Computed values

Within PBE, barium lanthanum gallium oxide (BaLaGaO4) in I4mm (uniaxial strain ∥ [001]: +1.5%) (remark: doubtful) is found to have an applied uniaxial stress (σ > 0 for tension) of -0.058 GPa. tin germanide (Sn3Ge) in C2/m (uniaxial strain ∥ [100]: -1.5%) was studied in GFN1-xTB (tight binding) (remark: doubtful: it relaxed to a cell whose proportions differ from the given one's by over 8%), where its applied uniaxial stress (σ > 0 for tension) equals -2.781 GPa. Within PBEsol, Fe2Pt3Ni3 intermetallic in P4mm (ε = +2% along [001], all other strain components zero) (remark: doubtful) is found to have an applied uniaxial stress (σ > 0 for tension) of 5.705 GPa. Within PBEsol, Ni3Cu2Al5 intermetallic in P4/mmm (uniaxial strain ∥ [110]: +1.5%) is found to have an applied uniaxial stress (σ > 0 for tension) of 2.548 GPa. sodium copper selenide (NaCuSe) in P4/nmm (uniaxial strain ∥ [110]: -1.2%) was studied in PBEsol (remark: doubtful), where its applied uniaxial stress (σ > 0 for tension) equals -0.544 GPa. GeSi2O6 in C222 (ε = +3% along [001], all other strain components zero) was studied in PBEsol, where its applied uniaxial stress (σ > 0 for tension) equals 4.962 GPa. Within PBEsol, magnesium zinc oxide (MgZn3O4) in P-4m2 (ε = +4.5% along [110], all other strain components zero) is found to have an applied uniaxial stress (σ > 0 for tension) of 7.255 GPa. Within LDA, AgInSn2 in P-6m2 (-3% uniaxial strain along [11-20], other dimensions held) is found to have an applied uniaxial stress (σ > 0 for tension) of -2.326 GPa. AsTe in Fm-3m (uniaxial strain ∥ [111]: +2.4%) was studied in PBE, where its applied uniaxial stress (σ > 0 for tension) equals 0.948 GPa. Within PBE, willemite-II Si3N4 (uniaxial strain ∥ [111]: +2.4%) is found to have an applied uniaxial stress (σ > 0 for tension) of 11.30 GPa. Within r²SCAN, Sn2GeTe3 in P-3m1 (ε = +2% along [0001], all other strain components zero) is found to have an applied uniaxial stress (σ > 0 for tension) of 1.386 GPa. Within r²SCAN, LaYAl2O6 in R32 (+3.6% uniaxial strain along [11-20]) is found to have an applied uniaxial stress (σ > 0 for tension) of 10.59 GPa. Cs4SnPI3 in P-6m2 (uniaxial strain ∥ [0001]: +1%) was studied in PBE, where its applied uniaxial stress (σ > 0 for tension) equals 0.455 GPa. SnSi3O8 in C2/m (ε = -3% along [010], all other strain components zero) was studied in PBEsol, where its applied uniaxial stress (σ > 0 for tension) equals -20.46 GPa. Co2Cu2Al intermetallic in Imm2 (uniaxial strain ∥ [100]: -1.5%) was studied in PBEsol (remark: doubtful), where its applied uniaxial stress (σ > 0 for tension) equals -2.295 GPa. Ca2Cu intermetallic in Pnma (uniaxial strain ∥ [100]: +1.2%) was studied in PBEsol (remark: doubtful), where its applied uniaxial stress (σ > 0 for tension) equals 0.298 GPa.